- BaRuB (P4/nmm): r²SCAN+rVV10 enthalpy of formation -0.28 eV/atom
- Ba$_{3}$Np$_{2}$O$_{4}$N$_{3}$ (No. 2): DFT (r2SCAN) enthalpy of formation -2.43 eV/atom